Simulation summary

formula, symmetry, system, theory, remark, result
MgYCu2, "Fm-3m, cubic", "(110) surface plane, 9.3 Å film", DFT (PBEsol), -, density of states within about 0.2 eV of the Fermi level 0.797 states/eV per atom
Ti5Cr, "Cmmm, orthorhombic", "(100) surface plane, 8.9 Å film", SG4, -, density of states within about 0.2 eV of the Fermi level 1.458 states/eV per atom
Ir3Ni, I4/mmm, -, HSE06 hybrid DFT, -, density of states within about 0.2 eV of the Fermi level 0.911 states/eV per atom; mean Fermi velocity 4.811 10⁵ m/s
Ti2Al, "Pnma, orthorhombic", "(010) surface plane, 9.0 Å film", DFT (PBEsol), -, density of states within about 0.2 eV of the Fermi level 1.256 states/eV per atom
Y3Cu4Zn2, "C2/m, monoclinic", -, HSE06 hybrid DFT, -, density of states within about 0.2 eV of the Fermi level 0.609 states/eV per atom
TiVO4, Pmma, "(100) surface, 3.8 Å film", r²SCAN+D3(BJ)-ATM, -, density of states within about 0.2 eV of the Fermi level 0.242 states/eV per atom; spin polarisation near the Fermi level 96.55 %
Zr2Zn3, "Cmcm, orthorhombic", "(001) surface plane, 4.2 Å film", r²SCAN+SOC, -, density of states within about 0.2 eV of the Fermi level 1.015 states/eV per atom
CoSn4, "Ccce, orthorhombic", "(110) surface plane, 5.4 Å film", HSEsol, -, density of states within about 0.2 eV of the Fermi level 0.431 states/eV per atom
Fe2Pd8Ag, "C2/m, monoclinic", "(100) surface plane, 13.2 Å film", HSE12, "doubtful: the cells may be in different spin or electronic states, so their differences needn't come from the stated change", density of states within about 0.2 eV of the Fermi level 0.288 states/eV per atom; spin polarisation near the Fermi level -31.55 %
WRu4Al3, "I4/mmm, tetragonal", "(100) surface plane, 6.4 Å film", DFT (PBEsol), -, density of states within about 0.2 eV of the Fermi level 0.859 states/eV per atom
Pd2CuIn, "I4/mmm, tetragonal", "(100) surface plane, 8.1 Å film", r2SCAN meta-GGA, -, density of states within about 0.2 eV of the Fermi level 0.405 states/eV per atom
Sc2ZnGa, "Fm-3m, cubic", "(110) surface plane, 4.7 Å film", HSE06 hybrid DFT, doubtful, density of states within about 0.2 eV of the Fermi level 0.802 states/eV per atom
NiCu2Sn4, "C2/m, monoclinic", "(010) surface plane, 6.2 Å film", r²SCAN+rVV10, -, density of states within about 0.2 eV of the Fermi level 0.500 states/eV per atom
NiSe2, "P-3m1, trigonal", "free-standing 2D crystal, 3 layers", r²SCAN+D3(BJ), -, density of states within about 0.2 eV of the Fermi level 0.473 states/eV per atom
CeCoGe3, -, "(100) thin film, about 11 Å thick", DFT (PBEsol), -, density of states within about 0.2 eV of the Fermi level 1.523 states/eV per atom
Ni3Si4, R-3m, "(10-11) surface, 9.3 Å film", MVS, -, density of states within about 0.2 eV of the Fermi level 0.406 states/eV per atom
ZrBi, P4/nmm, "(001) surface, 18.8 Å film", DFT (PBEsol), -, density of states within about 0.2 eV of the Fermi level 0.592 states/eV per atom
Mg4In5Ga, "P4/mmm, tetragonal", "(110) surface plane, 9.1 Å film", HSE06 hybrid DFT, -, density of states within about 0.2 eV of the Fermi level 0.378 states/eV per atom
Ta2Nb2CrN5, I4mm, "(110) surface, 8.6 Å film", r²SCAN+rVV10, not the ground state, density of states within about 0.2 eV of the Fermi level 0.271 states/eV per atom; spin polarisation near the Fermi level 4.97 %; largest spin moment on one atom 3.069 μB
HfFeGe, "P4/nmm, tetragonal", "(001) surface plane, 12.4 Å film", r2SCAN meta-GGA, -, density of states within about 0.2 eV of the Fermi level 0.388 states/eV per atom
La2AlSi, "P2_1/m, monoclinic", -, DFT (PBEsol), -, density of states within about 0.2 eV of the Fermi level 0.907 states/eV per atom; shear modulus (Hill average) 23.78 GPa; Young's modulus (Hill average) 62.76 GPa; Poisson's ratio (Hill average) 0.319; longitudinal speed of sound in a polycrystal 4.138 km/s; transverse speed of sound in a polycrystal 2.132 km/s
Y3Te2Se, "I4/mmm, tetragonal", -, HSE06 hybrid DFT, -, density of states within about 0.2 eV of the Fermi level 0.428 states/eV per atom
TaRh2, Cmmm, "(010) surface, 17.9 Å film", r2SCAN meta-GGA, -, density of states within about 0.2 eV of the Fermi level 0.508 states/eV per atom
Hf3O, P6322, "(11-20) surface, 5.5 Å film", HISS, -, density of states within about 0.2 eV of the Fermi level 0.614 states/eV per atom